Calculated properties

* Tl2Te3 (C2/c), (010) surface, 6.5 Å film: SG4 conduction band minimum below the vacuum level 3.7 eV
* Ga5As4Sb (I-4m2), (100) surface, 4.1 Å film: DFT-r2SCAN conduction band minimum below the vacuum level 3.8 eV
* Hf2TiS5Se (Cm), sheet, 3 layers: rVV10 conduction band minimum below the vacuum level 5.7 eV
* (100)-oriented SrInP surface (Pnma, No. 62), slab thickness = 3.7 Å: DFT-r2SCAN conduction band minimum below the vacuum level 3.2 eV